amorphous In-Zn oxide (In:Zn = 1:3), O atom (bonded to 1 In and 3 Zn; 2.18 Å from the defect) at an O vacancy holding two H (charge 0; as two H on metals; the missing O was bonded to 1 In and 3 Zn; nearest metals In at 2.0 Å, Zn at 2.1 Å, Zn at 2.1 Å, Zn at 2.3 Å and In at 3.3 Å)
functional: r²SCAN
remark: not checked against measurements; a learned potential made the glass; with the core hole its sign may differ
initial-state O 1s binding-energy shift (relative to its element's mean in the defect-free film): -0.10 eV
initial-state O 1s binding-energy shift (relative to the same atom without the defect): 0.49 eV

a-InGaZnO (In:Ga:Zn = 1:3:2), O atom (bonded to 1 In, 1 Ga and 1 Zn; to 1 In, 2 Ga and 1 Zn without the defect; 1.39 Å from the defect) at an O vacancy (charge +2; the missing O was bonded to 1 In, 2 Ga and 1 Zn; nearest metals In at 2.0 Å, Ga at 2.3 Å, Zn at 2.4 Å, Ga at 2.4 Å and In at 2.7 Å)
functional: r²SCAN
remark: not checked against measurements; a learned potential made the glass; includes a lasting rearrangement of the glass; without the cell's charged background, about 0.2 eV higher per unit of positive charge; with the core hole its sign may differ
initial-state O 1s binding-energy shift (relative to its element's mean in the defect-free film): 0.07 eV
initial-state O 1s binding-energy shift (relative to the same atom without the defect): 0.40 eV